Simulation summary

Formula & Space group & Case & Method & Average volume per atom [Å³ per atom] \\
\hline
La$_{2}$YLuO$_{6}$ & Pm, monoclinic & -0.8% biaxial strain in the (100) plane & PET-OMat-S (machine-learned potential) & 14.8 \\
NbMoPt$_{6}$ & P$\bar{6}$m2, hexagonal & - & r2SCAN meta-GGA & 15.5 \\
Ru$_{2}$GeSi & P2$_{1}$, monoclinic & -2.25% uniaxial strain along [010] & PET-OMAD-S (machine-learned potential) & 13.4 \\
GeSc$_{4}$Te$_{7}$ & P$\bar{3}$m1, trigonal & - & rVV10 & 30.3 \\